First-principles data

AlInO6Sc2 (Cm, No. 8) / MACE-MPA-0 (machine-learned potential) / ΔE_f: -2.97 eV atom⁻¹